Calculated properties

We ran PET-OMat-S (machine-learned potential) on tetragonal BaNiAuP (P4/nmm, no. 129) and found that its shear modulus (Hill average) is 24.76 GPa, its Young's modulus (Hill average) is 65.66 GPa, its elastic constant C11 is 117.7 GPa, its elastic constant C12 is 36.27 GPa, its elastic constant C13 is 43.11 GPa and its elastic constant C33 is 88.66 GPa.

We ran vdW-DF-cx on ScNiSi3 (Cmmm) (remark: doubtful: it includes the strain energy of another functional's geometry) and found that its energy of formation is -0.66 eV per atom.

When a neutral Li vacancy (V<sub>Li</sub>) in a sheet of LiH<sub>2</sub>N (48-atom cell) is calculated with DFT-r2SCAN (remark: doubtful), the work function is 4.82 eV.

We ran DFT-r2SCAN on the (10-10) face of hexagonal MgScPt (P-62m, no. 189) (12.3 Å film) and found that its theoretical band gap is 0.00 eV.

We ran DFT-PBEsol on a neutral N vacancy (V<sub>N</sub>) (site 1 of 6) in trigonal InAl<sub>5</sub>N<sub>6</sub> (P3m1, no. 156) (48-atom cell) (remark: doubtful) and found that its net spin moment of the cell is 0.491 μB and its largest spin moment on one atom is 0.019 μB.

When a B atom occupying a Si lattice site (B<sub>Si</sub>) (site 1 of 2) in tetragonal MgCdSi<sub>2</sub>P<sub>4</sub> (I-4, no. 82) (1 in 8) is calculated with PBEsol+D3(BJ) (remark: doubtful: it includes the strain energy of another functional's geometry), the substitution energy is 1.34 eV.

When hexagonal Ta<sub>2</sub>CN (P-6m2, no. 187) is calculated with DFT-r2SCAN, the density of states within about 0.4 eV of the Fermi level is 0.492 states/eV per atom.

When Si substituting for Ga (next to 1 Au and 2 Ga) in Sc3Au2Ga4 (C2/m) (1 in 16) is calculated with DFT-PBEsol, the substitution energy is 0.07 eV.

We ran r2SCAN+D3(BJ)-ATM on the (001) face of orthorhombic CaPdCd (Pnma, no. 62) (8.4 Å film) and found that its work function is 2.93 eV.

We ran SCAN on a C atom occupying a N lattice site (C<sub>N</sub>) (site 2 of 5) in rhombohedral AlN (aluminum nitride) (R3m, no. 160) (1 in 35) and found that its net spin moment of the cell is 1 μB and its largest spin moment on one atom is 0.312 μB.

When a S atom occupying an O lattice site (S<sub>O</sub>) (4-fold site) in monoclinic KLaTi<sub>2</sub>O<sub>6</sub> (C2/m, no. 12) (1 in 18) is calculated with DFT-PBEsol, the substitution energy is 2.86 eV.

We ran DFT-r2SCAN on a Zn atom occupying an Al lattice site (Zn<sub>Al</sub>) (site 1 of 2) in trigonal Cu<sub>5</sub>Al (P3m1, no. 156) (25% Zn) and found that its lattice constant a is 2.596 Å, its lattice constant c is 24.68 Å, its mean distance from the doped site to its 12 nearest neighbours is 2.596 Å and its change in volume per atom is -0.494 %.

When TiAlO3 (Pnma) is calculated with DFT-r2SCAN (remark: doubtful: the reference from which the result counts may be unsound), the energy of mixing from Al2O3 and Ti2O3 in the Pbcn structure is 18.31 meV/atom.

We ran MACE-MPA-0 (machine-learned potential) on the (100) face of tetragonal Ga<sub>4</sub>AlAs<sub>5</sub> (I-4, no. 82) (18.0 Å film) and found that its surface energy is 0.84 J/m².

When Co2CuSi2 (P4/mbm) is calculated with DFT (LDA), the density of states within about 0.4 eV of the Fermi level is 0.341 states/eV per atom.

When a neutral Hf vacancy (V<sub>Hf</sub>) in trigonal CrTiHfN<sub>3</sub> (P3m1, no. 156) (24-atom cell) is calculated with DFT-PBEsol (remark: not the ground state; doubtful), the net spin moment of the cell is 8.275 μB.